First-principles data

With r2SCAN ΔSCF on r2SCAN+rVV10 geometries, we obtain for a surface O atom (bonded to Si, and to Si of the adsorbate; 0.4 Å below the adsorbate-free surface's top heavy atom) beside the adsorbed product of the step O-H* + SiMe2(NMe2)2 → O-SiMe(NMe2)2* + CH4 on a-SiO2 (4.1 OH/nm²) (at a coverage of 0.69/nm²) (remark: its lab check passed, but had no case like this; one small patch, and a learned potential made the glass; the surface is metastable, as it has a lower form; the product may have lower forms) a core-level O 1s binding energy (from the vacuum level of the adsorbate-free surface, calibrated to one measured line) of 537.75 eV, a core-level O 1s binding-energy shift (relative to the substrate's own line) of -0.45 eV, an initial-state part of the O 1s shift (relative to the substrate's own line) of -0.41 eV and a final-state (screening) part of the O 1s shift (relative to the substrate's own line) of -0.04 eV.